Simulation summary

Ca3FeNb2O9 (P-3m1), at 3 GPa | PBEsol (remark: doubtful: the run may have ended in a false, metastable or unconverged electronic or spin state) | magnetization M 0.27 Bohr magnetons per atom
CsRb2MnO4 (I-42m) | r2SCAN | magnetization M 0.25 Bohr magnetons per atom
MnFe11Ir4 (Pm-3m), +1.6% biaxial strain in the (001) plane | PBEsol | magnetization M 2.14 Bohr magnetons per atom
Cs4RhO4 (C2/m) | HSE06 | magnetization M 0.33 Bohr magnetons per atom
Co3Al2Se6 (R3) | AM05 | magnetization M 0.67 Bohr magnetons per atom
CrHfF6 (I4/mmm), spins alternating (101) planes | HSE06 | magnetization M 0.00 Bohr magnetons per atom
GdInS2 (R-3m) | MS1 | magnetization M 1.75 Bohr magnetons per atom
Ta2MoO6 (P-31m) | r2SCAN+SOC | magnetization M 0.38 Bohr magnetons per atom
TiCr2NbO8 (C222), on the lattice of TiV2NbO8 | HSE06 | magnetization M 0.42 Bohr magnetons per atom
Nb2WVS8 (Pmm2) | HSE06+D3(BJ) (remark: doubtful) | magnetization M 0.21 Bohr magnetons per atom
Fe6Cu3PdNi2 (P4/mmm) | r2SCAN | magnetization M 1.59 Bohr magnetons per atom
Gd3Co2Zn (P4/mmm) | r2SCAN | magnetization M 3.88 Bohr magnetons per atom